Calculated properties

crystal  case  functional  remark  result
dissociation of adsorbed Al(CH3)2 into adsorbed Al(CH3) and CH3 on the Al-terminated Al3Ti(110) surface  -  rev-vdW-DF2  this method puts whole depositions too far uphill  ΔrE for separately adsorbed species 0.07 eV
bare Mo(110) slab  reaction Ta(NtBu)(NMe2)3 → C10H26N4Ta* + H* (by C-H scission; Ta(NtBu)(NMe2)3 = (tert-butylimido)tris(dimethylamido)tantalum), surface cell area 1.12 nm²  RPBE//r²SCAN+rVV10  not checked against measurements  ΔE_rxn (separated reactants → adsorbed products, surface annealed) -0.44 eV
amorphous SiO2 with 4.1 OH per nm²  reaction O-H* + HfCp(NMe2)3 → O-Hf(C5H5)(NMe2)2* + HNMe2 (HfCp(NMe2)3 = (cyclopentadienyl)tris(dimethylamido)hafnium) at a full inhibitor layer of trimethoxy(propyl)silane (bound by Si(nPr)(OMe)3 + H* → SiC5H13O2* + CH4O; 2.8 per nm²), 1.45 nm² cell  rev-vdW-DF2//r²SCAN+rVV10  not checked against measurements; one patch of a glass that a learned potential made; the slab has a lower form  reaction energy between isolated reactants and isolated products 1.57 eV
bare Cu(111) slab  reaction HfCp(NMe2)3 → C11H22HfN3* + H* (by C-H scission; HfCp(NMe2)3 = (cyclopentadienyl)tris(dimethylamido)hafnium) at a full inhibitor layer of 2,2,6,6-tetramethyl-3,5-heptanedione (enol) (bound by Hthd → C11H19O2* + ½ H2; 1.3 per nm²), surface cell area 1.48 nm²  r²SCAN+rVV10  not checked against measurements; a product has no bond to the surface, and might desorb; the inhibitors move aside, over an unknown barrier  energy of the adsorbed products relative to the separated reactants 0.14 eV